L10 CuAu, -2% axial strain in the [100] direction; HSE06; density of states within about 0.2 eV of the Fermi energy 0.191 states/eV per atom; ⟨vF⟩ 13.30 10⁵ m/s; σ (uniaxial, tension positive) -4.370 GPa
Cu4AuZr (P6/mmm, #191); PBEsol (remark: without LO-TO splitting); highest optical phonon frequency at Γ 234 cm⁻¹
PbSi5C6 (P31m); MS2 (remark: doubtful: it includes the strain energy of another functional's geometry); E_f 0.07 eV per atom
NdHI2 (P63/mmc, #194), strained +1.5% in shear between [11-20] and [0001]; rVV10; net spin moment 0.75 μB per atom
Al2PdAgTa2 (C2/m, #12), at the lattice parameters of Ta2CuPdAl2; HSE06 (remark: without LO-TO splitting); highest optical phonon frequency at Γ 507 cm⁻¹
Mn4SSeTe2 (R3m, #160); PBEsol; density 4.672 g/cm3; average nearest-neighbor distance 2.521 Å; unit-cell edge length a 4.153 Å; c-axis lattice parameter 41.83 Å; mean distance d_avg of the 4 nearest atoms from the Mn site 2.577 Å
CoYC2 (Amm2, #38); SCAN; density of states within about 0.2 eV of the Fermi energy 0.355 states/eV per atom; ⟨vF⟩ 2.335 10⁵ m/s
Ag3CuNi (Cm, #8); r2SCAN+rVV10; mean atomic volume 14.5 Å^3/atom